Simulation summary

Crystal  Symmetry  Method  Sc 3d partial density of states at the Fermi level per eV per Sc atom  Hf 5d partial density of states at the Fermi level per eV per Hf atom  Cu 3d partial density of states at the Fermi level per eV per Cu atom
ScHfCu6  Pmm2, no. 25  DFT (r2SCAN)  0.66  1.01  0.087